Computed values

formula, space group, system, functional, remark, result
tetragonal Ag4Sn, "I4/m, no. 87", -, LDA, -, DOS within ~0.2 eV of EF 0.272 states/eV per atom
orthorhombic HfPt3Pd4, "Immm, no. 71", "(010) facet, 8.0 Å thick film", TM, -, DOS within ~0.2 eV of EF 0.918 states/eV per atom
orthorhombic Ag2ClF2, "Fddd, no. 70", -, LDA, -, DOS within ~0.2 eV of EF 0.641 states/eV per atom
MnPd2Ga, -, "(100)-cut slab, film thickness ca. 8 Å, Miller indices {110} in the underlying tetragonal lattice, Cd substitution at the outermost Ga positions", HSE, doubtful, DOS within ~0.2 eV of EF 0.306 states/eV per atom; spin polarization near the Fermi level 2.98 %
orthorhombic Ta3WMo8, "Immm, no. 71", "(001) facet, 14.3 Å thick film", BLYP, -, DOS within ~0.2 eV of EF 0.723 states/eV per atom
Ru2CuAl3, -, "(010) film, about 12 Å thick ({110} on the underlying cubic axes), with W for the outermost Ru", r²SCAN, -, DOS within ~0.2 eV of EF 0.392 states/eV per atom
cubic TaNbVW, "F-43m, no. 216", -, r²SCAN, -, DOS within ~0.2 eV of EF 1.228 states/eV per atom; mean magnitude of the group velocity on the Fermi surface 5.153 10⁵ m/s
tetragonal NbRu5Al4, "P4/mmm, no. 123", -, GGA-PBEsol, -, DOS within ~0.2 eV of EF 0.610 states/eV per atom
TiNbWAl, F-43m, "(110) surface, 4.5 Å film", GGA-PBEsol, -, DOS within ~0.2 eV of EF 1.134 states/eV per atom
tetragonal LaSb, "P4/mmm, no. 123", -, HSE, doubtful, DOS within ~0.2 eV of EF 0.341 states/eV per atom; mean magnitude of the group velocity on the Fermi surface 4.181 10⁵ m/s
tetragonal Ru2CoCuAl2, "P4/mmm, no. 123", "(101) facet, 8.3 Å thick film", r²SCAN, -, DOS within ~0.2 eV of EF 0.972 states/eV per atom
hexagonal GaAl5, "P-6m2, no. 187", -, MS0, doubtful, DOS within ~0.2 eV of EF 0.362 states/eV per atom